First-principles data

Task: estimate the transition-state theory on rev-vdW-DF2//r2SCAN+rVV10 result for the reaction C6H9* + H2 → BuCCH + H* at a full inhibitor layer of 1-hexyne (bound by BuCCH → C6H9* + ½ H2; 5.6 per nm²) on clean TiN(100) (surface cell area 1.78 nm², p = 10 Pa) (remark: r2SCAN+rVV10 missed its lab check on layers' densities and losses; may be too slow, as its settled product isn't used).
Answer: lg(r_net / s⁻¹) per site, competing pathways excluded, T = 150 °C -8.7, lg(r_net / s⁻¹) per site, competing pathways excluded, T = 250 °C -5.5, lg(r_net / s⁻¹) per site, competing pathways excluded, T = 350 °C -3.3 and lg(r_net / s⁻¹) per site, competing pathways excluded, T = 450 °C -1.8

Task: estimate the transition-state theory on rev-vdW-DF2//r2SCAN+rVV10 result for the reaction [C5H14NSi]* + HfI4 → I* + [C5H14NSi]HfI3* at a full inhibitor layer of (dimethylamino)trimethylsilane (bound by SiMe3(NMe2) → SiC5H14N* + ½ H2; 2.0 per nm²) on bare tungsten(110) (surface cell area 1.48 nm², p = 10 Pa) (remark: not checked against measurements; the top may be a constrained point on the way into the layer; with estimated vibrations).
Answer: log10 k_fwd (k_fwd in s⁻¹, adsorbed reactant) at 250 °C 0.6

Q: What does transition-state theory on HSE06-D3(BJ)//r2SCAN+rVV10 give for HfCl4 adsorbed on a full inhibitor layer of butyl(dimethylamino)dimethylsilane (bound by SiMe2(nBu)(NMe2) + H* → SiC6H15* + C2H7N; 2.5 per nm²), less one molecule per cell, on a-HfO2 with an OH site density of 6.7 sites/nm² (surface cell area 1.19 nm², p = 10 Pa) (remark: not checked against measurements; one patch of a glass that a learned potential made; with estimated vibrations)?
A: The lg θeq for molecular adsorption at 250 °C, with no reactions considered is 0.0.

Q: What does r2SCAN+rVV10 give for the reaction N-H* + MoCp2H2 → N-MoH2(C5H5)* + CpH (MoCp2H2 = bis(cyclopentadienyl)dihydridomolybdenum) at a full inhibitor layer of acetic acid (bound by AcOH + NH2* → C2H3O2* + NH3; 4.3 per nm²) on amorphous Si3N4 with 4.3 NH2 and 4.3 NH per nm² (1.16 nm² cell) (remark: not checked against measurements; from a constrained structure, not a true saddle; its edge-sharing tetrahedra may be unusually reactive; one patch of a glass that a learned potential made; the slab has a lower form)?
A: The transition-state level, with the zero of energy at the separated reactants is 2.57 eV, the barrier height measured from the adsorbed state is 3.40 eV and the ΔETS, inhibited minus uninhibited surface, each at its best site is 1.17 eV.

Q: What does transition-state theory on r2SCAN+rVV10 give for the reaction O-[C3H9Si]* + InCp → O-In* + [C3H9Si]C5H5 (InCp = (cyclopentadienyl)indium) at a full inhibitor layer of (dimethylamino)trimethylsilane (bound by SiMe3(NMe2) + H* → SiC3H9* + C2H7N; 2.7 per nm²), less one molecule per cell, on a-Al2O3 with an OH site density of 7.2 sites/nm² (surface cell area 1.11 nm², p = 10 Pa) (remark: not checked against measurements; one patch of a glass that a learned potential made; the slab has a lower form; with estimated vibrations)?
A: The lg(r_net / s⁻¹) per site, competing pathways excluded, T = 150 °C is -19.3, the lg(r_net / s⁻¹) per site, competing pathways excluded, T = 250 °C is -15.6 and the lg(r_net / s⁻¹) per site, competing pathways excluded, T = 350 °C is -13.0.

Q: What does transition-state theory on r2SCAN+rVV10 give for HfCl4 adsorbed on a full inhibitor layer of imidazole (bound by imidazole → C3H3N2* + ½ H2; 4.4 per nm²) on bare ruthenium(0001) (surface cell area 1.57 nm², p = 10 Pa) (remark: not checked against measurements; with estimated vibrations)?
A: The lg θeq for molecular adsorption at 250 °C, with no reactions considered is 0.0.

Task: estimate the transition-state theory on rev-vdW-DF2//r2SCAN+rVV10 result for the reaction O-[C3H9Si]* + AlH3(NMe3) → O-AlH2(NMe3)* + [C3H9Si]H (AlH3(NMe3) = trihydrido(trimethylamine)aluminium) at a full inhibitor layer of (dimethylamino)trimethylsilane (bound by SiMe3(NMe2) + H* → SiC3H9* + C2H7N; 0.7 per nm²) on methylated amorphous SiO2 as a model for SiOCH, with 2.8 Si–CH3 nm⁻² and 1.4 OH nm⁻² (surface cell area 1.45 nm², p = 10 Pa) (remark: not checked against measurements; an unconfirmed saddle; one patch of a glass that a learned potential made; the slab may have a lower form; with estimated vibrations).
Answer: lg(r_net / s⁻¹) per site, competing pathways excluded, T = 150 °C -7.8, lg(r_net / s⁻¹) per site, competing pathways excluded, T = 250 °C -6.7 and lg(r_net / s⁻¹) per site, competing pathways excluded, T = 350 °C -5.9

Q: What does transition-state theory on r2SCAN+rVV10 give for the reaction MoO2Br2 → MoOBr2* + O* on bare cubic TaN(100), distorted (1.54 nm² cell, gas at 10 Pa) (remark: this method missed its lab check on sticking probabilities; a higher saddle may lie on the way; a structure isn't fully relaxed; its electronic state is in doubt; other bonds change too; the ideal slab's distortion is peculiar to this cell; the product can fall back, so it assumes a further step that takes 1 s; the product is barely a minimum; the saddle may be that of another motion; with estimated vibrations)?
A: The lg(r_net / s⁻¹) per site, competing pathways excluded, T = 150 °C is -14.0, the lg(r_net / s⁻¹) per site, competing pathways excluded, T = 250 °C is -11.2, the lg(r_net / s⁻¹) per site, competing pathways excluded, T = 350 °C is -9.3 and the lg(r_net / s⁻¹) per site, competing pathways excluded, T = 450 °C is -7.9.